Computed values

## SnGe (tin germanide) (space group P3m1, no. 156), under 1.5 GPa
HSE results
frequency of the lowest Γ-point optical mode (negative values denote imaginary frequencies): 36.91 cm-1

## Pb3HgSTe3 (space group R3m, no. 160)
LDA results
E_f: -0.33 eV per atom

## HfZr2N (space group C2)
r²SCAN results
calculated VBM–CBM gap: 0.00 eV

## cadmium telluride, uniaxial strain ε = +3% along [110]
PBEsol+D3(BJ) results
energy relative to the unstrained structure: 3.419 meV atom⁻¹
uniaxial normal stress (compression negative): 1.119 GPa

## RbKNa4H6 (rubidium potassium sodium hydride) (space group C2/m, no. 12)
GGA-PBEsol results
B0: 18 GPa

## PtBiTe (space group Pmn21)
MACE-MPA-0 (machine-learned potential) results
Hill-averaged shear modulus GH: 25.76 GPa
polycrystalline Young's modulus (Hill): 69.97 GPa
Voigt-Reuss-Hill Poisson ratio ν_VRH: 0.358
longitudinal sound velocity vl (polycrystalline): 3.263 km/s
transverse acoustic velocity vT in polycrystalline form: 1.535 km/s
Debye temperature ΘD from the average sound velocity: 171.6 K

## K2AlGaTe4 (potassium aluminum gallium telluride) (space group I-42m, no. 121)
BEEF-vdW results
remark: without LO-TO splitting
ω_max(Γ): 301 cm-1

## Ru5Ni (space group P-6m2), at 10 GPa
r²SCAN-L results
calculated VBM–CBM gap: 0.00 eV

## La2YAlO6 (lanthanum yttrium aluminum oxide) (space group R-3, no. 148)
r²SCAN results
E_f: -3.68 eV per atom

## WMo2S5Te (space group Cm)
r²SCAN results
electron effective mass: 0.64 m_e

## Rb2ZnGeSe4 (space group I-42m, no. 121)
r²SCAN results
frequency of the lowest Γ-point optical mode (negative values denote imaginary frequencies): 52.98 cm-1
average high-frequency dielectric constant: 4.880
orientationally averaged refractive index in the long-wavelength limit: 2.209
linear birefringence (e-ray index minus o-ray index): 0.298

## ZrTiTe4 (zirconium titanium telluride) (space group P2/m, no. 10)
r²SCAN+D3(BJ) results
smallest first-neighbour distance of zirconium: 2.872 angstrom
d_max from Zr to its first coordination shell: 2.880 angstrom

## HfZrLiZn (space group P4mm)
optB88-vdW results
V/N: 18.4 Å3/atom

## intermetallic NbMo (space group C2/m, no. 12)
MACE-MPA-0 (machine-learned potential) results
B0: 247 GPa

## cadmium selenide (space group Fm-3m, no. 225), +1% (001) biaxial strain
optB86b-vdW results
remark: without LO-TO splitting
ω_max(Γ): 109 cm-1
experiment: unstrained CdSe (P63mc): zone-centre TO phonon = 5.13 THz

## γ′-TiNi3
TPSS results
DOS within ~0.2 eV of EF: 0.499 states/eV per atom
mean carrier speed at the Fermi energy: 1.899 10⁵ m/s

## NaAgLiRhH6 (space group F-43m)
PET-OMAD-S (machine-learned potential) results
V/N: 8.6 Å3/atom

## AlIn2Se2P2 (space group C2/m, no. 12)
HSE results
remark: without LO-TO splitting
ω_max(Γ): 341 cm-1

## K6OPo2 (space group P-3m1, no. 164)
PET-MAD-S 1.6 (machine-learned potential) results
V/N: 34.0 Å3/atom

## intermetallic TiPt2In (space group P4/mmm, no. 123), same cell size and shape as ScPt2In
SOGGA results
remark: without LO-TO splitting
ω_max(Γ): 259 cm-1

## intermetallic TaMo8 (space group I4/mmm, no. 139)
r²SCAN results
remark: without LO-TO splitting
ω_max(Γ): 279 cm-1

## InB2P2Sb (space group P3m1, no. 156), same cell size and shape as GaB2P2Sb
vdW-DF3-opt2 results
DOS within ~0.2 eV of EF: 0.161 states/eV per atom

## Cu2GaFeTe4 (copper gallium iron telluride) (space group I-4, no. 82)
HSE results
total magnetic moment per atom: 0.38 μ_B/atom

## Rb2BiSbO4 (space group C2)
GGA-PBEsol results
B0: 26 GPa